DFT results

Task: estimate the AM05 result for ZnTaVO6 [P1] (remark: doubtful: it includes the strain energy of another functional's geometry).
Answer: energy relative to the composition-weighted average of ZnV2O6 and ZnTa2O6 in their C2 forms 36.65 meV per atom